MS-B86bl predicts that the neutral Cl vacancy in CsCaSbCl₆ [P312] (27 atoms per supercell) has a total magnetization of the cell of 1 μ_B and a largest local magnetic moment (spin contribution) of 0.353 μ_B.